crystal & symmetry & case & method & remark & result \\
\hline
amorphous InGaZnO4 (cooled at 270 K/ps) & - & Zn atom (bonded to 3 O; to 4 O without the defect; 2.72 Å from the defect) at interstitial H (charge -1; as a hydroxyl; nearest metals Ga at 2.4 Å, In at 2.5 Å, Zn at 2.6 Å, In at 2.7 Å and Zn at 2.7 Å) & LAK on r2SCAN geometries & such values missed their lab check; a learned potential made the glass; it may ionize in a larger cell; metals trap two of the electrons, and in HSE06 such forms are almost never as stable as charge +1; includes a lasting rearrangement of the glass & ⁶⁷Zn quadrupolar coupling constant C_Q -18.5 MHz \\
elementary step CH2CCH* → CH2C* + CH* on TiN(100) with mixed N/Ti termination & - & - & rev-vdW-DF2 & - & dTS(C–C) of the breaking bond 2.05 Å; abs(ν_imag) at the TS, rigid slab 178 cm^-1; net Bader charge of the adsorbate at the transition state -0.23 e; ΔE_ZPE‡ for the forward reaction 0.00 eV \\
P substituting for Al at the coincidence interface of Al3Sc(111) with two sheets of graphene & - & one solute atom per 0.87 nm², matched at 3:16 surface cells, rotated by 30°, graphene strained by 1.8% and 1.8% & RPBE+D4 & the same calculation in r2SCAN missed its lab check; an idealized interface, with no sites tried inside the graphene & change in ideal work of separation per segregant atom, Rice-Wang thermodynamic model, segregant on the Al3Sc fracture surface (negative if embrittling) 0.00 eV \\
(Ca, Ti)-codoped w-GaN with Ca on 25% and Ti on 25% of cation sites & - & unstressed, disorder represented by a single Ga24Ca12Ti12N48 quasirandom cell & HSE & not checked against measurements & k_t² 7.4 % \\
CHFBr + Cl channel of gas-phase CHFClBr dissociation & - & - & ωB97M-V//ωB97X-D3(BJ) & not checked against measurements & bond dissociation energy at 0 K 3.48 eV \\
monoclinic (P21/c) Hf0.75Zr0.25O2 with uncompensated vacancies on 3.12% of the O sites & - & stress-free, one quasi-random Hf24Zr8O62 cell & HSE & not checked against measurements & ⟨ε^S⟩, static relative permittivity 17.6; ⟨ε∞⟩ 4.65; lowest principal low-frequency permittivity at constant strain, electronic plus ionic 14.8; intermediate principal clamped static permittivity ε^S 18.0; maximum principal value of the clamped static dielectric tensor (constant strain) 20.0 \\
α-cristobalite SiO2(101) surface with 4.9 single silanol groups per nm² & - & C atom (in C6H17HfN2O2; bonded to 2 H, N and C; one of 2 alike) of the adsorbed product of the step O-Hf(NEtMe)3* + H2O2 → O-Hf(NEtMe)2(OOH)* + HNEtMe (earlier: Hf(NEtMe)4 binds at O-H and loses NEtMe as HNEtMe), surface coverage 0.61 nm⁻² & PBEsol ΔSCF on r2SCAN+rVV10 geometries & not checked against measurements; the product may have lower forms & C 1s binding energy shift relative to C bonded to 2 H, N and C in gas-phase Hf(NEtMe)4 -0.22 eV \\
bare Cu2O(111) & - & ordered monolayer of the sulfonic acid C4H10O3S (R-SO3H → RSO3* + H*, R = butyl, H* on a surface anion), 4.84 molecules per nm², 3 per cell & optB88-vdW on rev-vdW-DF2 geometries & this kind of calculation missed its lab check; such changes were mostly too negative; a non-stoichiometric surface may be more stable; not every molecule is bonded to the surface; protons moved, so the layer isn't quite the equation's product; includes a rearrangement of the surface & surface-dipole contribution to the work function change on coating (vacuum-level step, no band bending) -1.44 eV \\
bare α-Al2O3(0001) & - & surface Al atom (bonded to 5 O; 0.7 Å below the adsorbate-free surface's top heavy atom) beside reacted GaMe3 (split into CH3Ga (on O) and 2 × CH3 (on Al)), coverage 0.73 per nm² & r2SCAN ΔSCF on r2SCAN+rVV10 geometries & its lab check passed, but had no case like this; its calibration, in a metal, may not carry over; other products may be lower & Al 2p3/2 core-electron binding energy (CEBE) from the adsorbate-free substrate's vacuum level on a scale anchored to one measured line 78.63 eV \\
graphite(0001) & - & one impact of a neutral 14 eV Ar atom, incident at 60° from the normal, on a line that passes 1.42 Å from C at the top and 1.17 Å from C at the top, slab at 0 K & r2SCAN molecular dynamics & not checked against measurements; one trajectory, not a mean & final number of broken substrate bonds 0.00 \\
CoSi2 & Fm-3m, no. 225 & palladium at the silicon position & LAK + defect scattering theory & not checked against measurements & residual resistivity per atomic percent in the dilute limit 26.6 μΩ cm per at.% \\
SiMe3Cl adsorbed on 4H-SiC(0001), with one OH on each top Si atom & - & adsorbed as the whole molecule, 1.02 per square nanometre & r2SCAN+rVV10 & an idealized termination & Bader charge on the adsorbate (net, positive for electron loss) 0.01 e; vacuum energy level shift on adsorption -0.31 eV \\
Si0.75Ge0.25 (001) surface, 2×1 reconstruction, no adsorbates & - & reaction Si2H6(g) → Si2H5* + H* (dissociative adsorption) at the two atoms of one dimer (bare Si and bare Si), periodic surface cell, 2.41 nm² & r2SCAN+rVV10 & one random arrangement of the alloy & d_Si-Si (new bond, final state) 2.34 Å; new H-Si bond length in the product 1.49 Å \\
cobalt–copper neutral-atom pair in isolation & - & lowest unrestricted SCF solution located & scalar-relativistic r2SCAN & spin-contaminated, so the true ground state's may differ & net number of unpaired electrons at 0.8 Å 2; net number of unpaired electrons at 1 Å 0.00; net number of unpaired electrons at 1.1 Å 0.00 \\
amorphous In-Ga-Zn oxide (In:Ga:Zn = 4:1:1) & - & Ga atom (bonded to 4 O; to 5 O without the defect; 2.85 Å from the defect) at interstitial H (charge +1; as a hydroxyl; nearest metals Ga at 2.4 Å, In at 2.7 Å, In at 2.7 Å, Ga at 2.9 Å and Ga at 3.1 Å) & LAK on r2SCAN geometries & such values missed their lab check; a learned potential made the glass & ⁷¹Ga C_Q 18.3 MHz \\
wurtzite GaN & P6_3mc, no. 186 & boron at the gallium position, charge +1, spin 1/2, about C3v symmetry, nucleus: Ga with 4 N at 1.95 Å, 4.35 Å from the atom with the most spin, mean of 6 alike & PBEsol on HSE06 geometries & - & ⁶⁹Ga nuclear quadrupole coupling eQV_zz/h 1.58 MHz; ∫(ρ↑ − ρ↓) dV over the atom's Voronoi cell 0.001 electrons \\